Simulation summary

1. Na2Si6O13 (P21/c, #14): r2SCAN net spin moment 0.00 μB/atom
2. Ge3W2MoO12 (C2/m, #12): r²SCAN+rVV10 net spin moment 0.00 μB/atom